DFT results

Task: estimate the AM05 result for Cu3 Sc1 (P6$_{3}$/mmc, No. 194) (lattice fixed to that of ScRh$_{3}$).
Answer: density of states within about 0.2 eV of the Fermi level 0.586 states/eV per atom

Task: estimate the rVV10 result for AuPSe2 (Pm).
Answer: density of states within about 0.4 eV of the Fermi level 0.190 states/eV per atom and highest zone-centre vibration of the computed cell 414.2 cm⁻¹

Q: What does HSEsol give for In2 Ti1 Y2 (Immm, No. 71) (lattice fixed to that of Y$_{2}$ScIn$_{2}$)?
A: The density of states within about 0.2 eV of the Fermi level is 0.418 states/eV per atom, the spin polarisation near the Fermi level is 26.31 % and the largest spin moment on one atom is 1.536 μB.

Task: estimate the rVV10 result for S3 Se1 Sn1 Ti1 (Pm, No. 6) (2 GPa).
Answer: lowest optical phonon at the zone centre (negative if imaginary) -50.21 cm⁻¹

Q: What does SevenNet-l3i5 (machine-learned potential) give for Cd2OTe (Pnma)?
A: The volume is 23.9 Å³ per atom.

Task: estimate the r²SCAN result for SrMgAg5 (I-4m2) (-1.5% uniaxial strain along [001]).
Answer: lattice constant a 7.293 Å, lattice constant c 5.404 Å, density 7.525 g/cm³, mean distance to the nearest neighbour 2.838 Å, shortest distance from Sr to its first shell of neighbours 3.159 Å and longest distance from Sr to its first shell of neighbours 3.360 Å

Task: estimate the rVV10 result for Hf1 S1 Se1 (P3m1, No. 156) (1.5 GPa) (remark: without LO-TO splitting).
Answer: highest zone-center phonon 317 cm⁻¹

Q: What does DD-RSH-CAM give for K4 Sb2 Zn1 (R$\bar{3}$m, No. 166) (ε$_{biax}$ = -1% in the (10$\bar{1}$0) plane)?
A: The calculated band gap is 2.00 eV.